Simulation summary

crystal  space group  system  functional  remark  result
amorphous 1:3:6 indium-gallium-zinc oxide  -  O atom (bonded to 1 In, 2 Ga and 1 Zn; 2.83 Å from the defect) at an O vacancy (charge +2; the missing O was bonded to 1 Ga and 3 Zn; nearest metals Zn at 1.7 Å, Ga at 2.3 Å, Ga at 2.6 Å, Zn at 2.8 Å and Zn at 2.8 Å)  r2SCAN  such values missed their lab check; a learned potential made the glass; includes a lasting rearrangement of the glass  quadrupole coupling C_Q of ¹⁷O -1.91 MHz; field-gradient asymmetry η 0.64
zinc-blende gallium arsenide  F$\bar{4}$3m, No. 216  defect pair of the As vacancy and a Ga-on-As antisite (V$_{As}$–Ga$_{As}$), charge +2, spin 1/2, about Cs symmetry, nucleus: Ga with 1 Ga at 2.35 Å and 2 As at 2.43 to 2.44 Å, 2.35 Å from the atom with the most spin  HSE06  probably depends on the cell's size; the isotropic part lacks core polarization  principal ⁶⁹Ga hyperfine value (smallest in size) -73.7 MHz; principal ⁶⁹Ga hyperfine value (middle in size) -74.2 MHz; principal ⁶⁹Ga hyperfine value (largest in size) -77.9 MHz
the reaction Si3H8* + F* → SiH3SiH2SiH2* + HF* on Si-terminated hexagonal MoSi2(10-11)  -  -  harmonic transition-state theory on RPBE//rev-vdW-DF2  the surface itself rearranges  log10 of the forward rate constant in s⁻¹ (200 °C, per site at unit coverages) -6.5; log10 of the forward rate constant in s⁻¹ (300 °C, per site at unit coverages) -3.2; log10 of the forward rate constant in s⁻¹ (400 °C, per site at unit coverages) -0.9
reaction ZrCp2Cl2* + SiI3* → ZrCp2Cl* + SiClI3* on Si-terminated ZrSi2(021) (axes c < a < b)  -  -  r2SCAN+rVV10//rev-vdW-DF2  the same calculation in rev-vdW-DF2 missed its lab check; close to its periodic image, so may depend on the cell's size; only an estimate, as no saddle converged; the top lies below the separated reactants or products  activation barrier from the separately adsorbed reactants 0.76 eV
the reaction SiCl4* → SiCl3* + Cl* on Si-terminated CoSi2(111) precovered with 16.1 Si per nm²  -  1.12 nm² cell  harmonic transition-state theory on rev-vdW-DF2  this method missed its lab check on clean surfaces' barriers; may be too fast, as any rise to the separated fragments isn't counted  log10 of the forward rate constant in s⁻¹ (200 °C) 4.5; log10 of the forward rate constant in s⁻¹ (300 °C) 5.9; log10 of the forward rate constant in s⁻¹ (400 °C) 6.8; log10 of the reaction probability per collision from the gas (300 °C) -6.9
normally bonded Si-Si pair close to the interface in SiO$_{2}$-on-Si(001) model 2  -  1.9 Å into the Si from interface 1, total charge +1, reaction: Si-H-Si → Si-Si + H on a nearby anion  HSE06  one path at one site in one model; not checked against measurements  forward barrier 1.46 eV
shorted FeCAP made of (001)-oriented Pca21 Hf$_{0.5}$Zr$_{0.5}$O$_{2}$ and (111)-oriented, titanium-terminated TiN electrodes  -  ordered-alloy film 8 cation planes thick, rock-salt TiN strained to match it, abrupt single-domain model, polarization from the cubic fluorite reference, top interface with Pt taking the metal sites of the electrode's first plane, P pointing toward the top interface  PBEsol with a finer k-mesh on r2SCAN+rVV10 geometries  the same calculation in HSE06 missed its lab check; an electrode reconstructed  electron barrier (interface that the polarization points away from) 0.93 eV; electron barrier (interface that the polarization points toward) 2.50 eV; hole barrier (interface that the polarization points away from) 3.16 eV; hole barrier (interface that the polarization points toward) 1.59 eV
β-Si3N4(0001) with 6.0 NH2 and 6.0 NH per nm²  -  etch step (*N)2(*NH)SiF + HF(g) + NH3(g) → (*N)(*NH)SiF2 + *NH + NH3(g) (HF breaking the Si-N back bond (to *N), with NH3 as the proton's relay), 1.50 nm² cell  HSE06-D3(BJ)//r2SCAN+rVV10  r2SCAN+rVV10 missed its lab check on barriers; a higher saddle may lie on the way; the saddle covers only a later part of the step  activation barrier (from the adsorbed state) 1.31 eV; transition-state energy (relative to the separated reactants) 0.19 eV
glassy SiO_x at x = 1.75 (Si$_{40}$O$_{70}$ structural model)  -  one N2 molecule, at one cell's bottleneck, in a ring of 7 Si and 6 O atoms, centred 2.38 Å from the nearest atom of the undisturbed glass, closest contact N to O 2.63 Å  PBE0-D3(BJ) on r2SCAN+rVV10 geometries  not checked against measurements; the glass is a bond-switching model  barrier to permeation (highest point of the easiest path through the glass, relative to the free gas) 0.54 eV; barrier to diffusion (highest point of the easiest path through the glass, relative to the lowest site) 0.84 eV
baddeleyite-type hafnia  -  defect pair of a S-on-O substitution and a Ca-on-Hf substitution (S$_{O}$–Ca$_{Hf}$), charge state +1, total spin 1/2, O site with CN = 3 (avg. O–Hf 2.08 Å), point group ≈ C1  PBEsol on HSE06 geometries  this charge is never the stable one  net spin on all the Ca atoms 0.02 electrons; net spin on all the Hf atoms 0.02 electrons; net spin on all the O atoms 0.52 electrons; net spin on all the S atoms 0.44 electrons
SiH2Cl2 adsorbed on fluorinated wurtzite ZnO(0001), with 5.6 bridging F per nm²  -  coverage 0.92 per nm², reacted: split into SiH2FCl (with F from the surface, unbound) and Cl (on Zn), 1 Si-Cl bond opened  HSE06-D3//r2SCAN+rVV10  not checked against measurements; the slab has an unscreened polarization field; other products may be lower  reactive adsorption energy from the gas (negative if exothermic) -1.92 eV
amorphous SiO$_{2}$ with 4.1 OH/nm²  -  band of the symmetric C-H stretch of CH2 bonded to C and Si (one mode per cell) at the reacting site after the step O-H* + O-Si(nPr)Cl2* → (O)2Si(nPr)Cl* + HCl (earlier: Si(nPr)Cl3 binds at O-H and loses Cl as HCl), 1.5 nm² per periodic cell  PBEsol  not checked against measurements; one small patch, and a learned potential made the glass; the product may have lower forms  infrared intensity (per cell, field normal to the surface) 0.0 km/mol
the gas-phase ligand exchange TiH3F + SiH4 → TiH4 + SiH3F  -  -  ωB97M-V//ωB97X-D3(BJ)  not checked against measurements; the saddle lies below the separated products  activation enthalpy at 298 K (from separated reactants, singlet path) 94.5 kJ/mol
amorphous 1:3:2 indium-gallium-zinc oxide  -  Zn atom (neighbours O at 2.02, 2.03, 2.03 and 2.17 Å; H at 1.83 Å; nearest metal Zn at 2.96 Å; 1.83 Å from the defect) at interstitial H (charge -1; as H on metal; nearest metals Zn at 1.8 Å, In at 2.0 Å, Zn at 2.6 Å, Ga at 2.8 Å and Ga at 2.9 Å)  LAK on r2SCAN geometries  such values missed their lab check; a learned potential made the glass; usually not the lowest form at this charge  quadrupole coupling C_Q of ⁶⁷Zn -7.8 MHz; field-gradient asymmetry η 0.32
a-In-Si-O (In:Si = 14:1) containing an H_i defect  -  -  HSE06  a learned potential made the glass; not checked against measurements; the RPA puts such levels lower in energy; some of its traps are shallow in r2SCAN, and may ionise in a larger cell  standard deviation over sites of the transition level (+1/-1) 0.24 eV; standard deviation over sites of the transition level (+1/-1, after any downhill hop at each charge) 0.23 eV
bare α-Al2O3(0001)  -  surface Al atom (bonded to 6 O; 0.7 Å below the adsorbate-free surface's top heavy atom) beside reacted SiMe2Cl2 (split into C2H6ClSi (on O) and Cl (on Al)), coverage 0.73 per nm²  PBEsol ΔSCF on r2SCAN+rVV10 geometries  its lab check passed, but had no case like this; other products may be lower  core-level Al 2p3/2 binding-energy shift (relative to the substrate's own line) 0.06 eV